Simulation summary

[DFT-r2SCAN] NiPt₂Ge in P4/mmm, #123: largest on-site spin moment (sphere-integrated) = 0.58 μB
[DFT-r2SCAN] Rb3CoRh2Se6 in C2/m: energy above the hull (EAH) = 47 meV per atom, cohesive energy Ec = 3.53 eV per atom, theoretical density = 5.85 g/cc